rhombohedral barium bismuthate in R-3, #148 was studied in PBEsol, where its ΔHf equals -1.86 eV atom⁻¹.
Within revTPSS, sodium gallate (NaGaO2) in P4/mmm, #123 (remark: doubtful: it includes the strain energy of another functional's geometry) is found to have a ΔHf of -1.40 eV atom⁻¹.